DFT results

- InGaZnO4 in a low-density amorphous state at 4.75 g/cm³, In atom (neighbours O at 2.06, 2.11, 2.13, 2.13 and 2.15 Å; nearest metal Ga at 3.10 Å; 2.54 Å from the defect) at an O vacancy (charge +1; the missing O was bonded to 3 In and 1 Ga; nearest metals In at 2.0 Å, In at 2.3 Å, In at 2.5 Å, Ga at 2.7 Å and Zn at 3.5 Å): LAK on r²SCAN geometries (remark: not checked against measurements; a learned potential made the glass; the isotropic part lacks core polarization; this form is never the stable one in HSE06) isotropic ¹¹⁵In hyperfine coupling 35.9 MHz, principal ¹¹⁵In hyperfine value (smallest in size) 33.6 MHz, principal ¹¹⁵In hyperfine value (middle in size) 34.5 MHz, principal ¹¹⁵In hyperfine value (largest in size) 39.7 MHz